First-principles data

PBE+SOC gives PdPTe [Cm] (+2% uniaxial strain along [100]) (remark: doubtful: the run may have ended in a false, metastable or unconverged electronic or spin state) a DOS near EF (about ±0.2 eV) of 1.120 states/eV per atom and an avg. Fermi velocity vF of 2.369 10⁵ m/s. LDA gives Li2FeNi3O8 [R-3m] (+2.25% biaxial strain in the (0001) plane) a lattice strain Δd/d0 of the (0001) planes of -1.621 %. GW (G0W0 from PBE) gives wurtzite AlN [P63mc] (+3.6% biaxial strain in the (0001) plane) a calculated Eg^dir of 5.015 eV. In the lab, unstrained AlN (2H, P63mc) shows a band gap of 6.2 eV (direct). r²SCAN gives HfAgGa2 [P4/mmm] (+3% biaxial strain in the (001) plane) (remark: doubtful) a DOS near EF (about ±0.2 eV) of 0.312 states/eV per atom and an E(ε) − E(0) of 15.99 meV atom⁻¹.